Formula, Method, Remark, Result
surface step Mo(CO)6* + O* → Mo(CO)5* + CO2* on the (321) face of molybdenum, harmonic transition-state theory on r²SCAN+rVV10//rev-vdW-DF2, "the same calculation in rev-vdW-DF2 missed its lab check on barriers; a lower path, on which other bonds change too, may exist", "log₁₀(k1/s⁻¹), forward step, per site with θ = 1 for each adsorbed reactant, T = 200 °C -11.7; log₁₀(k1/s⁻¹), forward step, per site with θ = 1 for each adsorbed reactant, T = 300 °C -7.4; log₁₀(k1/s⁻¹), forward step, per site with θ = 1 for each adsorbed reactant, T = 400 °C -4.5; common logarithm of the rate constant of the back reaction in s⁻¹ per site, at 300 °C and unit coverages -6.4"
reaction cyclo[CH(CH(CH3)2)CH2CH2CH(CH3)CH2CH2]* → cyclo[C(CH(CH3)2)CH2CH2CH(CH3)CH2CH2]* + H* on Ru(0001), harmonic transition-state theory on rev-vdW-DF2, this method missed its lab check on barriers, "base-10 logarithm of the forward reaction rate constant in s⁻¹ at 200 °C 4.0; base-10 logarithm of the forward reaction rate constant in s⁻¹ at 300 °C 5.5; base-10 logarithm of the forward reaction rate constant in s⁻¹ at 400 °C 6.6; common logarithm of the rate constant of the back reaction in s⁻¹ per site, at 300 °C and unit coverages 6.8; log10 of the probability of reaction per surface impingement from the gas at 300 °C -1.6"
reaction Si2* → 2 Si* on Si-terminated tetragonal WSi2(112), harmonic transition-state theory on optB88-vdW//rev-vdW-DF2, the same calculation in rev-vdW-DF2 missed its lab check on barriers; the surface itself rearranges; the saddle has no imaginary mode on a rigid slab, base-10 logarithm of the forward reaction rate constant in s⁻¹ at 200 °C 9.7; base-10 logarithm of the forward reaction rate constant in s⁻¹ at 300 °C 10.3; base-10 logarithm of the forward reaction rate constant in s⁻¹ at 400 °C 10.7
reaction MoHCp2* → MoCp2* + H* on Mo/Si-terminated tetragonal MoSi2(110), harmonic transition-state theory on r²SCAN+rVV10//rev-vdW-DF2, the same calculation in rev-vdW-DF2 missed its lab check on barriers, "base-10 logarithm of the forward reaction rate constant in s⁻¹ at 200 °C 7.0; base-10 logarithm of the forward reaction rate constant in s⁻¹ at 300 °C 8.2; base-10 logarithm of the forward reaction rate constant in s⁻¹ at 400 °C 9.0; common logarithm of the rate constant of the back reaction in s⁻¹ per site, at 300 °C and unit coverages 7.6"